TaMo3C4 in Pm-3m, cubic was studied in LDA (remark: doubtful: the cell and its end members may not have kept one structure), where its energy of mixing from TaC and MoC in the Fm-3m structure equals 4.911 meV/atom.